Computed values

## TiOTe [P213]
r2SCAN+U results
magnetic moment per atom: 0.00 μ_B/atom

## CuTiNbO5 [P21]
HSE06 results
average volume per atom: 13.8 Å³ per atom

## Lu2Co3Ni [P4332]
r2SCAN results
site magnetic moment (max.): 1.45 μB
magnetic polarization J: 0.47 T
magnitude of the spin polarisation P at the Fermi energy: 34 %
energy of the lowest non-ferromagnetic order relative to the ferromagnetic state: 40.4 meV per magnetic atom

## scandium metaphosphate (ScP3O9) [Cc]
r2SCAN results
BTE-calculated LTC along the a axis at 300 K using r2SCAN: 1.72 W/mK
lattice thermal conductivity along the b axis at 300 K (BTE, r2SCAN): 1.58 W/mK
κ_L along c at 300 K (r2SCAN-BTE): 1.69 W/mK
cutoff MFP giving half of the total lattice thermal conductivity at 300 K by the BTE with the r2SCAN meta-GGA: 8.9 nm
mean κ_lat at 300 K with no phonon–isotope scattering (r2SCAN phonon BTE): 1.59 W/mK
four-phonon scattering rate of heat-carrying phonons normalized to their total rate at 300 K (Boltzmann equation, r2SCAN functional): 34.6 %

## tetragonal zircon bismuth vanadate
HSE06 results
calculated energy gap: 3.74 eV

## TiTa2O4N2 [P-1]
r2SCANh results
magnetic moment per atom: 0.00 μ_B/atom

## RbRaYWO6 [F-43m], (311) surface
r2SCAN results
remark: may be polar
γ_surf: 1.28 J/m2

## CaPbTi2O6 [Pmn21]
r2SCANh results
calculated energy gap: 2.85 eV